Calculated properties

[r²SCAN] orthorhombic LaCrSb3 (Pbcm, No. 57), vanadium substitutional on Cr, 25% V-doped: density of states within about 0.4 eV of the Fermi level = 0.440 states/eV per atom, spin polarisation near the Fermi level = 15.42 %, net spin moment of the cell = 9.766 μB, largest spin moment on one atom = 3.146 μB
[DFT-LDA] trigonal ZnSiSb2 (P3m1, No. 156), point defect Ga_Si, 11.1% Ga-doped: density of states within about 0.4 eV of the Fermi level = 0.245 states/eV per atom
[revTPSS] trigonal Ge2Sn (P3m1, No. 156), point defect In_Sn (site 2 of 2), substituted fraction x = 1/8: density of states within about 0.4 eV of the Fermi level = 0.138 states/eV per atom
[GGA-PBEsol] trigonal Ti2HfCN2 (P-3m1, No. 164), point defect Zr_Ti, substituted fraction x = 1/8: density of states within about 0.4 eV of the Fermi level = 0.327 states/eV per atom
[r²SCAN] CoFe (P21/m), neutral Fe-on-Co antisite, 32-atom cell: density of states within about 0.4 eV of the Fermi level = 0.518 states/eV per atom, spin polarisation near the Fermi level = -50.36 %, net spin moment of the cell = 75.53 μB, largest spin moment on one atom = 2.901 μB
[GGA-PBEsol] ThPt2 (Fd-3m), neutral Pt vacancy, 24-atom cell: density of states within about 0.4 eV of the Fermi level = 0.800 states/eV per atom
[SCAN] cubic Rb2SbCl6 (Fm-3m, No. 225), point defect O_i⁰, 36-atom host supercell (remark: doubtful: the average over energy may be far from the value at the Fermi level itself, and can even change the other way): density of states within about 0.4 eV of the Fermi level = 0.161 states/eV per atom
[TPSS] TaWSe4 (P-6m2), I substituting for Se (next to 3 Ta), 1 in 16: density of states within about 0.4 eV of the Fermi level = 0.258 states/eV per atom
[GFN1-xTB (tight binding)] trigonal GeSi5C5Sn (P3m1, No. 156): density of states within about 0.4 eV of the Fermi level = 0.076 states/eV per atom, shear modulus (Hill average) = 87.67 GPa, Young's modulus (Hill average) = 222.4 GPa, elastic constant C11 = 290.5 GPa, elastic constant C12 = 77.42 GPa, elastic constant C13 = 93.25 GPa
[GGA-PBE] rhombohedral InGaNAs (R3m, No. 160), point defect Hg_In, substituted fraction x = 1/7: density of states within about 0.4 eV of the Fermi level = 0.131 states/eV per atom
[rev-vdW-DF2] monoclinic Zr3Ta4C7 (C2/m, No. 12), point defect P_C (next to 6 Ta), 14.3% P-doped: density of states within about 0.4 eV of the Fermi level = 0.309 states/eV per atom
[PBE+D3(BJ)] trigonal Pt3Se4Te2 (P3m1, No. 156), point defect I_Te (site 1 of 2), substituted fraction x = 1/8: density of states within about 0.4 eV of the Fermi level = 0.349 states/eV per atom
[GGA-PBE] NaCl-type ScS, point defect V_S⁰, 32-atom host supercell: density of states within about 0.4 eV of the Fermi level = 0.561 states/eV per atom
[DFT-LDA] Sn14GeC (F-43m): density of states within about 0.4 eV of the Fermi level = 0.243 states/eV per atom, shear modulus (Hill average) = 20.38 GPa, Young's modulus (Hill average) = 53.87 GPa, energy of mixing from Sn7Ge and Sn7C in the P-43m structure = 12.50 meV/atom
[rSCAN] TiW2HfSi4 (Pmm2): density of states within about 0.4 eV of the Fermi level = 0.444 states/eV per atom
[rev-vdW-DF2] trigonal Ti3Co3Ge2Si (P3, No. 143), point defect V_Co⁰, 27-atom host supercell: density of states within about 0.4 eV of the Fermi level = 0.749 states/eV per atom